Simulation summary

NiRu4Zr5 (P4/mmm) by DFT-PBEsol -> bulk elastic modulus 185 GPa